r2SCAN+rVV10 gives CF4 on the bare (10-10) surface of wurtzite ZnO (non-dissociative adsorption, θ = 0.75 nm⁻²) a minimum non-bonding separation of adsorbate F from surface Zn of 2.52 Å and a largest change in C-F bond length on adsorption of 0.021 Å.